compound  symmetry  case  theory  remark  substitutional energy [eV]
rhombohedral Be₆NiZn  #166  Al substituting for Be (next to 10 Be, 1 Ni and 3 Zn), 1 in every 24 substituted  DFT-r2SCAN  doubtful  0.60
orthorhombic Nb₅P₈Ta₃  #38  W substituting for Nb (site 3 of 4), 1 in every 10 substituted  vdW-DF  doubtful: it includes the strain energy of another functional's geometry  1.21
tetradymite-type Sb₂SeTe₂  -  Ge substituting for Se, 1 in every 7 substituted  HSE06+D3(BJ)  doubtful: it includes the strain energy of another functional's geometry  1.80
D024 Pt₃Ti  #194  Bi substituting for Pt (site 1 of 2), 1 in every 24 substituted  DFT-PBEsol  -  2.96
Hg2ZnSe3  P3m1  P substituting for Se (next to 4 Hg), 1 in 12  SG4  -  1.12
orthorhombic ZnSiN2  Pna21  Sb substituting for Zn, 1 in 8  GAM  doubtful: it includes the strain energy of another functional's geometry  4.88
hexagonal Al₆CaPt₄  #187  Ge substituting for Al (5-fold site), 1 in every 18 substituted  DFT-PBEsol  -  0.78
orthorhombic Al₅CuZr₂  #55  Hf substituting for Zr, 1 in every 8 substituted  DFT-HSE06  -  0.42
orthorhombic Cu₂S₃Si  #36  Bi substituting for Si, 1 in every 6 substituted  DFT-PBEsol  -  2.15
tetragonal Ag₂GeMgS₄  #82  Pb substituting for Ge, 1 in every 5 substituted  DFT-HSE06  doubtful: it includes the strain energy of another functional's geometry  1.24
half-Heusler GePtTi  -  Zr substituting for Pt, 1 in every 8 substituted  MACE-MPA-0 (machine-learned potential)  -  4.75
cubic BaPt₂  #227  Pd substituting for Pt, 1 in every 16 substituted  DFT-r2SCAN  -  0.25
InGa3Se4  Pmm2  P substituting for Se (site 2 of 4), 1 in 16  PET-OMat-S+D3(BJ) (machine-learned potential)  -  1.37
tetragonal AgInS₂  -  Au substituting for In, 1 in every 8 substituted  PET-OMat-S (machine-learned potential)  -  2.60
spinel Mg₂O₄Si  -  Sn substituting for Mg, 1 in every 16 substituted  DFT (LDA)  doubtful: it includes the strain energy of another functional's geometry  6.38
cubic Sc₇Y  #225  La substituting for Y, 1 in every 4 substituted  TM  doubtful: it includes the strain energy of another functional's geometry  0.08
rhombohedral Al₂C₅Hf₂Ti₂  #166  B substituting for C (5-fold site), 1 in every 15 substituted  GAM  doubtful: it includes the strain energy of another functional's geometry  1.42
tetragonal InO₈V₂Y  #119  Ti substituting for vanadium (site 2 of 2), 1 in every 8 substituted  mBEEF  doubtful: it includes the strain energy of another functional's geometry  1.06
monoclinic BiCl₅Hg₄S₂  #4  Zn substituting for Hg (site 2 of 4), 1 in every 8 substituted  PET-OMat-S (machine-learned potential)  -  -1.09
hexagonal CoGeMn  #194  W substituting for Ge, 1 in every 12 substituted  DFT-r2SCAN  doubtful: it includes the strain energy of another functional's geometry  2.48
tetragonal Ag₆SbSn  #123  In substituting for Sn, 1 in every 4 substituted  DFT-HSE06  doubtful  -0.17
monoclinic B₄Ti₃  #12  In substituting for Ti (7-fold site), 1 in every 15 substituted  r²SCAN-L  doubtful: it includes the strain energy of another functional's geometry  3.67
monoclinic Al₄O₇Sr  #15  Se substituting for Al (site 1 of 2), 1 in every 8 substituted  DFT-r2SCAN  -  9.37
orthorhombic CuSbTe  #62  Mn substituting for Cu, 1 in every 8 substituted  DFT-r2SCAN  doubtful  0.00
trigonal GeSi  #156  S substituting for Ge (site 1 of 3), 1 in every 12 substituted  DFT-r2SCAN  -  1.16
HP2-S₂Si  -  Cr substituting for Si (site 2 of 3), 1 in every 12 substituted  DFT-r2SCAN  doubtful: it includes the strain energy of another functional's geometry  0.96
tetragonal LaNiO₂  #123  Cl substituting for O, 1 in every 16 substituted  DFT-r2SCAN  doubtful  3.42
tetragonal Cl₄FTiTl₂  #123  Br substituting for Cl, 1 in every 16 substituted  PET-OMat-S (machine-learned potential)  -  0.50
tetragonal MgSc₂Si₂  #127  Mn substituting for Sc, 1 in every 12 substituted  mBEEF  doubtful: it includes the strain energy of another functional's geometry  2.11
trigonal CGa₆Ti₁₀  #162  Zn substituting for Ga, 1 in every 18 substituted  r²SCAN+SOC  doubtful: it includes the strain energy of another functional's geometry  1.06
MnFe3Se4  P-42m  As substituting for Se, 1 in 16  GAM  doubtful: it includes the strain energy of another functional's geometry  1.24
cubic Rh₇Y  #225  Ru substituting for Rh (next to 12 Rh), 1 in every 28 substituted  optB88-vdW  doubtful: it includes the strain energy of another functional's geometry  0.06